{"formula": "C4H8CoO7", "sg": "P-1", "xc": "HSE06", "calculated band gap [eV]": 3.6}
{"formula": "BiSnGaSr2", "sg": "Pmmn", "xc": "HSE06", "calculated band gap [eV]": 0.0}
{"formula": "Cs2P3Se6", "sg": "P21/c", "xc": "HSE06", "calculated band gap [eV]": 2.2}
{"formula": "ScGa2Br5", "sg": "C2/c", "xc": "HSE06", "calculated band gap [eV]": 2.9}
{"formula": "KCaNpCl6", "sg": "P-31c", "xc": "HSE06", "calculated band gap [eV]": 3.8}
{"formula": "C5H6LiN3O3", "sg": "P21/c", "xc": "HSE06", "calculated band gap [eV]": 3.6}
{"formula": "UNa2Cl6", "sg": "P42/mnm", "xc": "HSE06", "calculated band gap [eV]": 3.1}
{"formula": "MnZn2CuS4", "sg": "I-42m", "xc": "r²SCAN", "calculated band gap [eV]": 0.0}
{"formula": "Sn2MgLa2", "sg": "P4/mbm", "xc": "HSE06", "calculated band gap [eV]": 0.0}
{"formula": "C13H10ClNO", "sg": "P-1", "xc": "HSE06", "calculated band gap [eV]": 4.0}
{"formula": "In3ZnTi4", "sg": "P4/mmm", "xc": "r²SCAN", "calculated band gap [eV]": 0.0}
{"formula": "C14H14N4S4", "sg": "C2/c", "xc": "HSE06", "calculated band gap [eV]": 4.2}
{"formula": "Sc3Y5S8", "sg": "R-3m", "xc": "r²SCAN", "calculated band gap [eV]": 0.0}
{"formula": "Zn3NiSr", "sg": "Pm-3m", "xc": "r²SCAN", "calculated band gap [eV]": 0.0}
{"formula": "Ru3Rh", "sg": "P63/mmc", "xc": "r²SCAN", "calculated band gap [eV]": 0.0}
{"formula": "MgN2H6Cl2", "sg": "Imma", "xc": "HSE06", "calculated band gap [eV]": 6.4}